First-principles data

We ran MACE-MPA-0 (machine-learned potential) on ordered Hf₀.₇₅Zr₀.₂₅Se₀.₂₅S₀.₇₅Te (Cm) (remark: doubtful: it includes the strain energy of another functional's geometry) and found that its energy relative to the composition-weighted average of Hf₃ZrSe₄Te₄ and Hf₃ZrS₄Te₄ in their Cm forms is 2.592 meV atom⁻¹.